Q: What does PBEsol+SOC give for a neutral Mg vacancy (site 1 of 4) in Mg4Sn3Ge3O16 (space group P3m1) (26-atom cell)?
A: The net spin moment of the cell is 2 μB, the largest spin moment on one atom is 0.372 μB and the largest orbital moment on one atom, in size is 0.001 μB.